α-cristobalite SiO2(101) with 4.9 single silanols per nm², reaction O-H* + Hf(NEt2)4 → O-Hf(NEt2)3* + HNEt2 (first ligand exchange), 1.63 nm² cell
functional: HSE06-D3(BJ)//r2SCAN+rVV10
remark: not checked against measurements; includes a rearrangement after desorption; other bonds change too
desorption energy of the gaseous product: -0.55 eV

Cl-covered Si(001)-2×1, strained by −1.5% in its plane, reaction SiH4(g) + Cl* → H* + SiH3Cl(g) (exchange with a surface group; the two bonds swap partners) at a surface Si atom, 2.29 nm² cell
functional: ωB97M-V//r2SCAN+rVV10
remark: not checked against measurements; includes a rearrangement after desorption
desorption energy of the gaseous product: -0.04 eV